First-principles data

According to r²SCAN+rVV10, AlMe2Cl on clean Ta(110) (molecular adsorption, coverage 0.81 nm⁻²) (remark: at best metastable, as a reacted form is lower in r2SCAN+rVV10) has a largest C-H bond length change upon adsorption of 0.041 Å.